Calculated properties

intermetallic NiRhPt in Cm was studied in r2SCAN, where its Ni–Pt nearest-neighbor distance equals 2.63 angstrom, its Ni–Rh nearest-neighbor distance equals 2.64 angstrom and its Rh–Pt nearest-neighbor distance equals 2.65 angstrom. the zirconium titanium niobium nitride Zr3TiNb3N8 in R-3m was studied in r2SCAN, where its 2p orbital population per N atom (occupied states) equals 4.1 and its centre of gravity of the occupied N 2p states with respect to the Fermi energy equals -5.11 eV. the cesium rubidium manganese bromide CsRb2MnBr5 in I4/mcm was studied in r2SCAN+U+rVV10, where its Mn–Br nearest-neighbor distance equals 2.49 angstrom, its Rb–Br nearest-neighbor distance equals 3.37 angstrom and its Cs–Br nearest-neighbor distance equals 3.80 angstrom. the sodium manganese indium sulfide Na3Mn2InS6 in P-1 was studied in r2SCAN, where its DOS effective mass md* of the conduction band equals 4.0 m_0, its Nc at 300 K equals 2e+20 cm^-3, its CB1–CB2 separation within the CBM spin channel equals 1.02 eV, its hole effective mass equals 2.5 m_0, its effective hole mass for density of states calculations equals 4.9 m_0 and its VB effective density of states at 300 K equals 2.7e+20 cm^-3. intermetallic BaPd2GaAl2 in Cmcm was studied in r2SCAN, where its formation energy from the elements equals -0.71 eV/atom. Cs2MgSiS4 in Fddd was studied in r2SCAN+rVV10, where its 5p orbital population per Cs atom (occupied states) equals 6.0, its VBM-referenced center of mass of the occupied Cs 5p partial DOS equals -7.76 eV, its 3p orbital population per Si atom (occupied states) equals 2.3, its 3p orbital population per S atom (occupied states) equals 5.0 and its VBM-referenced center of mass of the occupied S 3p partial DOS equals -1.70 eV. Within r2SCAN, Hf3Se4 in P63/m is found to have a density of states at the Fermi energy of 0.20 per eV per atom. CuGeAsTe in R3m was studied in r2SCAN+rVV10, where its elastic shear modulus equals 21.3 GPa, its modulus of elasticity equals 57.7 GPa, its Poisson ratio equals 0.35, its crystal density equals 5.81 g/cm³, its B equals 65.7 GPa and its universal elastic anisotropy (AU) equals 1.5.